formula, case, functional, remark, result
Si(110) surface whose outermost atoms are each bonded to one terminal H, "ordered monolayer of the alkene C8H8 (Si-H* + R-CH=CH2 → Si-CH2CH2R*, R = phenyl), 3.19 molecules per nm², 2 per cell", BEEF-vdW on rev-vdW-DF2 geometries, this kind of calculation missed its lab check; such changes were mostly too negative, "change in work function on coating (the step in the vacuum level, with no band bending) -0.26 eV"
uncoated θ-TaN(0001) whose outermost layer is Ta, "ordered monolayer of the amine C10H6F17N (R-NH2 → RNH2*, R = 1H,1H,2H,2H-perfluorodecyl), 2.69 molecules per nm², 1 per cell", r²SCAN+rVV10 on rev-vdW-DF2 geometries, this kind of calculation missed its lab check; such changes were mostly too negative, change in work function on coating -1.41 eV
clean rutile SnO2 (110) surface, "ordered monolayer of the carboxylic acid C13H10O2 (R-COOH → RCOO* + H*, R = biphenyl-4-yl, H* on a surface anion), 2.33 molecules per nm², 1 per cell", rev-vdW-DF2, this kind of calculation missed its lab check; sensitive to the slab's thickness; such changes were mostly too negative, "change in work function on coating (the step in the vacuum level, with no band bending) -1.97 eV"
bare (111)-oriented nickel surface, "ordered monolayer of the alkyne C20H38 (R-C≡CH → RCC* + ½ H2, R = octadecyl), 5.5 molecules per nm², 2 per cell", r²SCAN+rVV10 on rev-vdW-DF2 geometries, this kind of calculation missed its lab check; such changes were mostly too negative, change in work function on coating -1.29 eV
bare (110)-oriented molybdenum surface, "ordered monolayer of the phosphonic acid C11H25O3P (R-PO(OH)2 → RPO3H* + ½ H2, R = undecyl), 3.58 molecules per nm², 1 per cell", rev-vdW-DF2, this kind of calculation missed its lab check; such changes were mostly too negative, change in work function on coating -1.66 eV
bare Al(111), "ordered monolayer of the thiol C12H23F3S (R-SH → RS* + ½ H2, R = 12,12,12-trifluorododecyl), 3.63 molecules per nm², 1 per cell", BEEF-vdW on rev-vdW-DF2 geometries, this kind of calculation missed its lab check; such changes were mostly too negative; a thicker slab binds a little more weakly, change in work function on coating 0.29 eV
bare (111)-oriented iridium surface, "ordered monolayer of the sulfonic acid C4H10O3S (R-SO3H → RSO3* + ½ H2, R = butyl), 4.49 molecules per nm², 2 per cell", optB88-vdW on rev-vdW-DF2 geometries, this kind of calculation missed its lab check; such changes were mostly too negative; noisy by about 0.05 eV, change in work function on coating -1.64 eV
bare RuAl(110), "ordered monolayer of the thiol C11H24S (R-SH → RS* + ½ H2, R = undecyl), 3.99 molecules per nm², 1 per cell", r²SCAN+rVV10 on rev-vdW-DF2 geometries, this kind of calculation missed its lab check; r2SCAN+rVV10's magnetism here may be an artefact; such changes were mostly too negative, change in work function on coating -1.21 eV
bare (111)-oriented rhodium surface, "ordered monolayer of the phosphonic acid C18H39O3P (R-PO(OH)2 → RPO3H* + ½ H2, R = octadecyl), 4.6 molecules per nm², 2 per cell", BEEF-vdW on rev-vdW-DF2 geometries, this kind of calculation missed its lab check; such changes were mostly too negative, change in work function on coating -1.30 eV
clean hexagonal La2O3(0001) slab, "ordered monolayer of the amine C8H19N (R-NH2 → RNH2*, R = octyl), 3.74 molecules per nm², 2 per cell", optB88-vdW on rev-vdW-DF2 geometries, this kind of calculation missed its lab check; such changes were mostly too negative, "change in work function on coating (the step in the vacuum level, with no band bending) -1.15 eV"
"bare CoSi2(111), ending in a Si-Co-Si trilayer", "ordered monolayer of the thiol C12H26S (R-SH → RS* + ½ H2, R = dodecyl), 3.28 molecules per nm², 2 per cell", BEEF-vdW on rev-vdW-DF2 geometries, this kind of calculation missed its lab check; such changes were mostly too negative, change in work function on coating -1.50 eV
uncovered β-Ga2O3 (010) surface, "ordered monolayer of the amine C10H6F17N (R-NH2 → RNH2*, R = 1H,1H,2H,2H-perfluorodecyl), 2.91 molecules per nm², 2 per cell", optB88-vdW on rev-vdW-DF2 geometries, this kind of calculation missed its lab check; such changes were mostly too negative, "change in work function on coating (the step in the vacuum level, with no band bending) -1.35 eV"